First-principles data

At the DFT-PBE level, orthorhombic HfP2S6 in Fdd2, orthorhombic (+0.5% biaxial strain in the (001) plane) shows a calculated energy gap of 2.32 eV.